Calculated properties

rev-vdW-DF2 predicts that Rh(hfac)(CO)2 adsorbed on Rh(211) (hfac: hexafluoroacetylacetonate) has a Rh-O bond length within the adsorbate of 2.23 Å and a longest C-F bond length within the adsorbate of 1.36 Å.